DFT results

Q³ α-cristobalite SiO₂(101) surface (4.9 SiOH nm⁻²), band of the symmetric Mo-Cl stretch of Cl bonded to Mo (mixed with the skeletal bend at Mo bonded to two Cl, N and two O; one mode per cell) at the reacting site after the step O-MoOCl3* + NH3 → O-MoOCl2(NH2)* + HCl (earlier: MoOCl4 binds at O-H and loses Cl as HCl), 1.6 nm² per periodic cell; r²SCAN+rVV10 (remark: such values missed their lab check in r2SCAN+rVV10; the product may have lower forms; less sure, as it couples to atoms that were held); ν̃_harm: 349 cm^-1; harmonic wavenumber after deuteration (H → D): 345 cm^-1
bare ruthenium (0001) substrate, band of the in-plane vibration of H bonded to three Ru (the lower in wavenumber of 2 such; one mode per cell) at the reacting site after the step BH3 → BH2* + H*, 1.0 nm² per periodic cell; r²SCAN+rVV10 (remark: such values missed their lab check in r2SCAN+rVV10; the product may have lower forms); ν̃_harm: 703 cm^-1; harmonic wavenumber after deuteration (H → D): 497 cm^-1
hydroxylated m-HfO₂(001) with 7.6 bridging OH/nm², band of the bend of OH bonded to two Hf (the highest in wavenumber of 4 such; one mode per cell) at the reacting site after the step O-H* + HfCl4 → O-HfCl3* + HCl, 1.1 nm² per periodic cell; r²SCAN+rVV10 (remark: such values missed their lab check in r2SCAN+rVV10; the product may have lower forms); ν̃_harm: 1215 cm^-1; harmonic wavenumber after deuteration (H → D): 877 cm^-1
Si(110) slab with H atoms on the remaining surface sites, band of the O-H stretch of OH bonded to Si (one mode per cell) at the reacting site after the step H2O(g) → OH* + H* (at two bonded surface atoms (bare Si and bare Si)), 1.3 nm² per periodic cell; r²SCAN+rVV10 (remark: the product may have lower forms); ν̃_harm: 3747 cm^-1; anharmonicity-corrected wavenumber (Morse model): 3549 cm^-1; harmonic wavenumber after deuteration (H → D): 2728 cm^-1
β-Si₃N₄(0001) with NH₂ and NH coverages of 6.0 and 6.0 nm⁻², band of the Hf-N stretch of NH2 bonded to Hf (mixed with the rock of NH2 bonded to Hf and Si; one mode per cell) at the reacting site after the step N-HfCl3* + NH3 → N-HfCl2(NH2)* + HCl (earlier: HfCl4 binds at N-H and loses Cl as HCl), 1.5 nm² per periodic cell; rev-vdW-DF2 (remark: such values missed their lab check in r2SCAN+rVV10; the product may have lower forms; less sure, as it couples to atoms that were held); ν̃_harm: 490 cm^-1